{"formula": "a-SiO2", "case": "one CO2 molecule, closest guest–host pair C···O at 2.53 Å, in one cell's bottleneck, bounded by a ring of 9 Si plus 9 O and centred 2.19 Å from the nearest atom of the glass without the guest", "xc": "r2SCAN+rVV10", "remark": "not checked against measurements; a learned potential made the glass", "energy barrier for permeation from the gas phase to the highest saddle point on the most favourable path through the glass [eV]": 0.65, "migration energy Em (deepest site to the peak of the lowest-barrier path across the glass) [eV]": 1.23, "zero-point energy correction to the permeation barrier [eV]": 0.04}
{"formula": "AlN with 33.3% cation-site Sc doping in the layered-hexagonal (h-BN-type) phase, layers held planar", "case": "film constrained in plane to the (0001) net of the wurtzite phase, equibiaxial strain +2%, alloy modeled by one Al32Sc16N48 SQS", "xc": "PBEsol", "remark": "not checked against measurements", "ΔE vs. wurtzite film [meV per formula unit]": 76.2}
{"formula": "borophosphosilicate glass with three B and two P to 14 Si (modelled as Si28B6P4O75)", "case": "reaction B-O + H2 → B-H + H-O of one molecule with one B-O bond, at one 1.35 Å bond picked for a low transition state, with the attacked B bonded to 3 O, and the leaving O to 1 B and 1 Si at an angle of 134° to the bond", "xc": "PBE0-D3(BJ) on r2SCAN+rVV10 geometries", "remark": "the glass is a bond-switching model", "computed Γ-point band gap of the cell before the molecule is introduced [eV]": 7.73, "computed supercell band gap at Γ with the unreacted molecule nearby [eV]": 7.77}
{"formula": "gas-phase reaction PtBr2 → PtBr + Br", "xc": "ωB97M(2)//PBE0-D3(BJ)", "remark": "not checked against measurements; spin-orbit coupling is treated only roughly; the program warned about an electronic state", "bond-breaking enthalpy at 298 K [kJ mol⁻¹]": 289.4}